S3 Se1 Sn1 Zr1, isolated sheet by HSE (remark: doubtful) => electron affinity 6.20 eV
α-SnO (space group P4/nmm), isolated sheet, thickness of 3 layers by PBEsol+D3(BJ) => electron affinity 3.80 eV [experiment: SnO (P4/nmm): electron affinity 3.8 eV (printed film about 4 nm thick, UPS)]
(010)-oriented Al4 As1 P2 Sb1 surface (space group Cm), slab thickness = 10.1 Å by LAK => electron affinity 4.28 eV
(11-20)-oriented wurtzite InSb surface, slab thickness = 9.4 Å by MS2 => electron affinity 3.81 eV [experiment: InSb (F-43m): electron affinity 4.72 eV]
(11-20)-oriented C1 Ge1 Si2 surface (space group R3m), slab thickness = 3.4 Å by r²SCAN => electron affinity 4.25 eV
(11-20)-oriented Be1 S1 Se2 Zn2 surface (space group P3m1), slab thickness = 5.7 Å by r²SCAN+D4 => electron affinity 3.62 eV
(010)-oriented Ge1 N4 Si2 surface (space group P2_1/m), slab thickness = 4.4 Å by HSE06@PBE => electron affinity 4.78 eV
BiSbTe3 (space group R3m), sheet, 2 layers by r²SCAN+D3(BJ) (remark: doubtful) => electron affinity 4.38 eV
(11-20)-oriented LiNbO3-type MgSiO3 surface, slab thickness = 9.8 Å by GGA-PBEsol => electron affinity 3.58 eV
(0001)-oriented corundum-type In2O3 surface, slab thickness = 9.7 Å by GGA-PBE => electron affinity 5.11 eV [experiment: In2O3 (Ia-3): electron affinity 4.45 eV]
(11-20)-oriented Cs2 O1 surface (space group R-3m), slab thickness = 4.3 Å by GGA-PBE => electron affinity 1.35 eV [experiment: Cs2 O1 (R-3m): electron affinity 0.6 eV (approximate)]
chalcopyrite AgGaS2 (space group I-42d), (110) surface, 18.0 Å film by PBE0@PBE => electron affinity 3.81 eV